Simulation summary

GeTaN₃ (space group No. 9); DFT-r2SCAN; formation energy per atom: -0.5 eV atom⁻¹